Calculated properties

When Nb2W5 in C2/m (+1% uniaxial strain along [100]) is calculated with DFT (r2SCAN), the average DOS within approximately ±0.2 eV of the Fermi level is 0.409 states/eV per atom, the E_strained − E_unstrained is 1.587 meV/atom and the tension-positive uniaxial stress is 2.805 GPa.

We ran DFT (PBEsol) on Au in Fm-3m and found that its average DOS within approximately ±0.2 eV of the Fermi level is 0.285 states/eV per atom, its average Fermi velocity is 13.35 10⁵ m/s, its direction-averaged ωp is 8.891 eV and its ρ0λ averaged over transport directions is 8.439 10⁻¹⁶ Ω m². Experimentally, it has a plasma energy of 9 eV.

When Ni5Pd3 in I4/mmm is calculated with DFT (PBE), the average DOS within approximately ±0.2 eV of the Fermi level is 1.656 states/eV per atom, the DOS spin polarization near EF is -80.57 % and the largest on-site spin moment is 0.855 μ_B.

We ran RPBE on Pt2GeSi in Pmc21 and found that its average DOS within approximately ±0.2 eV of the Fermi level is 0.239 states/eV per atom.

When Ba3Al2Si2 in Immm (-3% biaxial strain in the (100) plane) is calculated with DFT (PBE), the average DOS within approximately ±0.2 eV of the Fermi level is 0.459 states/eV per atom, the E_strained − E_unstrained is 15.12 meV/atom and the average of the two in-plane principal stresses (tension taken as positive) is -2.698 GPa.

When ordered PdSn0.5Ge0.5 in Pmn2_1 (-3% uniaxial strain along [100]) is calculated with revPBE, the average DOS within approximately ±0.2 eV of the Fermi level is 0.250 states/eV per atom.

We ran DFT (LDA) on Zr2Cd in I4/mmm and found that its average DOS within approximately ±0.2 eV of the Fermi level is 0.783 states/eV per atom and its average Fermi velocity is 3.607 10⁵ m/s.

When GdPtHgCd in F-43m is calculated with LDA+U, the average DOS within approximately ±0.2 eV of the Fermi level is 0.572 states/eV per atom, the average Fermi velocity is 7.086 10⁵ m/s, the DOS spin polarization near EF is 5.19 % and the largest on-site spin moment is 6.942 μ_B.

When ordered Hf0.4Ti0.6N in C2/m (+2% biaxial strain in the (001) plane) is calculated with DFT (r2SCAN) (remark: doubtful: the average over energy may be far from the value at the Fermi level itself, and can even change the other way), the average DOS within approximately ±0.2 eV of the Fermi level is 0.406 states/eV per atom.

We ran DFT (r2SCAN) on Hf2ZrCN2 in P-3m1 and found that its average DOS within approximately ±0.2 eV of the Fermi level is 0.262 states/eV per atom.

When PbCdSTe in P4/mmm (at 2 GPa) is calculated with rSCAN, the average DOS within approximately ±0.2 eV of the Fermi level is 0.110 states/eV per atom.

When PtNiAs in P4/nmm is calculated with LAK, the average DOS within approximately ±0.2 eV of the Fermi level is 0.738 states/eV per atom.

We ran DFT (LDA) on monoclinic TaTe2 in C2/m (-1% biaxial strain in the (001) plane) and found that its average DOS within approximately ±0.2 eV of the Fermi level is 0.374 states/eV per atom.

When LuSnPBr in R3m is calculated with rVV10, the average DOS within approximately ±0.2 eV of the Fermi level is 0.605 states/eV per atom and the average Fermi velocity is 2.392 10⁵ m/s.

When V3Si in P6_3/mmc is calculated with DFT (PBEsol), the average DOS within approximately ±0.2 eV of the Fermi level is 1.434 states/eV per atom, the DOS spin polarization near EF is -5.71 % and the largest on-site spin moment is 0.107 μ_B.

We ran DFT (LDA) on ordered W0.25Mo0.75N in Imm2 (-1.2% uniaxial strain along [001]) and found that its average DOS within approximately ±0.2 eV of the Fermi level is 0.513 states/eV per atom, its E_strained − E_unstrained is 2.579 meV/atom and its tension-positive uniaxial stress is -6.997 GPa.

We ran optB86b-vdW on KCu4Se3 in P4/mmm (+1.2% uniaxial strain along [100]) and found that its average DOS within approximately ±0.2 eV of the Fermi level is 0.418 states/eV per atom.

We ran WC on rock-salt TiN in Fm-3m (+2% uniaxial strain along [001]) and found that its average DOS within approximately ±0.2 eV of the Fermi level is 0.429 states/eV per atom and its average Fermi velocity is 6.945 10⁵ m/s.

When HfSnTe4 in P2/m is calculated with rSCAN, the average DOS within approximately ±0.2 eV of the Fermi level is 0.367 states/eV per atom.

When GeZrCSn in P3m1 is calculated with WC, the average DOS within approximately ±0.2 eV of the Fermi level is 0.612 states/eV per atom.

We ran DFT (r2SCAN) on Hf4ZrCN4 in Imm2 (-0.8% biaxial strain in the (001) plane) and found that its average DOS within approximately ±0.2 eV of the Fermi level is 0.274 states/eV per atom, its E_strained − E_unstrained is 2.859 meV/atom and its average of the two in-plane principal stresses (tension taken as positive) is -4.719 GPa.

We ran DFT (r2SCAN) on Sn3Ge3Si2 in P3m1 (+1% biaxial strain in the (11-20) plane) and found that its average DOS within approximately ±0.2 eV of the Fermi level is 0.038 states/eV per atom.

We ran DFT (LDA) on Ni2OSBr2 in Pmm2 and found that its average DOS within approximately ±0.2 eV of the Fermi level is 0.551 states/eV per atom, its DOS spin polarization near EF is 7.57 % and its largest on-site spin moment is 0.202 μ_B.

We ran DFT (PBEsol) on BiRuO3 in R3c (-1% biaxial strain in the (11-20) plane) and found that its average DOS within approximately ±0.2 eV of the Fermi level is 0.603 states/eV per atom, its E_strained − E_unstrained is 1.631 meV/atom and its average of the two in-plane principal stresses (tension taken as positive) is -2.204 GPa.

We ran DFT (PBE) on AgIn in P3m1 (+0.8% uniaxial strain along [0001]) (remark: doubtful) and found that its average DOS within approximately ±0.2 eV of the Fermi level is 0.328 states/eV per atom.

We ran DFT (LDA) on Li2PdAu in Fm-3m and found that its average DOS within approximately ±0.2 eV of the Fermi level is 0.217 states/eV per atom, its average Fermi velocity is 10.81 10⁵ m/s, its Voigt–Reuss–Hill shear modulus is 26.16 GPa, its Hill-averaged Young's modulus is 71.77 GPa, its C11 is 102.9 GPa and its C12 is 88.68 GPa.

When Ag6InSi in P4/mmm (+1.5% biaxial strain in the (001) plane, other dimensions held) is calculated with DFT (r2SCAN), the average DOS within approximately ±0.2 eV of the Fermi level is 0.293 states/eV per atom, the E_strained − E_unstrained is 4.432 meV/atom and the average of the two in-plane principal stresses (tension taken as positive) is 2.813 GPa.

When cubic BaFeO3 in Pm-3m (-1% biaxial strain in the (001) plane) is calculated with DFT (PBE), the average DOS within approximately ±0.2 eV of the Fermi level is 0.228 states/eV per atom, the DOS spin polarization near EF is -24.23 %, the largest on-site spin moment is 2.830 μ_B, the E_strained − E_unstrained is 2.103 meV/atom and the average of the two in-plane principal stresses (tension taken as positive) is -2.705 GPa.

When LiCdH2 in P4/mmm (at 10 GPa) is calculated with DFT (r2SCAN), the average DOS within approximately ±0.2 eV of the Fermi level is 0.145 states/eV per atom.

We ran DFT (PBE) on Ti4ZnSnN2 in P-6m2 (+1% biaxial strain in the (0001) plane) and found that its average DOS within approximately ±0.2 eV of the Fermi level is 0.569 states/eV per atom.

We ran DFT (PBE) on ordered Zr0.5Hf0.5Se2 in P4/mmm (remark: doubtful) and found that its average DOS within approximately ±0.2 eV of the Fermi level is 0.330 states/eV per atom.

We ran DFT (PBEsol) on CoGe in Pm-3m (on the lattice of CoFe) and found that its average DOS within approximately ±0.2 eV of the Fermi level is 0.899 states/eV per atom, its average Fermi velocity is 2.771 10⁵ m/s, its DOS spin polarization near EF is -51.48 %, its C11 is 263.1 GPa, its C12 is 264.6 GPa and its C44 is 67.11 GPa.